A surface Zn atom (bonded to 4 O; 1.6 Å below the adsorbate-free surface's top heavy atom) beside intact adsorbed SiH(NMe2)3 on bare amorphous InGaZnO4 substrate (at a coverage of 0.86/nm²) was studied in r²SCAN on r²SCAN+rVV10 geometries (remark: one small patch, and a learned potential made the glass; at best metastable, as a reacted form is lower; a bond of the surface opens), where its Bader charge on Zn in the ground state equals 1.32 e and its Bader charge of Zn with the core hole (hole charge included) equals 1.90 e.